Computed values

Q: What does ωB97M-V//ωB97X-D3(BJ) give for gaseous Pt(CO)2(NCMe) (name: (acetonitrile)dicarbonylplatinum)?
A: The Pt 5d character of the orbital vacated on vertical ionization is 38 %, the N 2p character of the orbital vacated on vertical ionization is 23 %, the C 2p character of the orbital vacated on vertical ionization is 13 % and the r_rms (ionized orbital, vertical ionization) is 1.8 Å.